Task: estimate the rev-vdW-DF2 result for solid Cr(C11H10)(CO)3 (C11H10 has SMILES C1=CC2CC1c1ccccc12) (molecular crystal, C₂ᵥ⁹ (Pna2₁), Z = 4).
Answer: average Cr–C bond length 2.096 Å, closest intermolecular O···H contact 2.36 Å, closest intermolecular C···H contact 2.73 Å and minimum intermolecular H–H distance 2.29 Å